crystal  symmetry  theory  remark  result
Pt₄VMnMo₂  Cmmm  DFT (PBEsol)  without LO-TO splitting  highest-frequency Γ mode without LO–TO splitting 250 cm⁻¹
Cu<sub>9</sub>SnRh<sub>2</sub>  Immm  DFT-LDA  -  density of electronic states g(E) within roughly 0.4 eV on either side of the Fermi level 0.528 states/eV per atom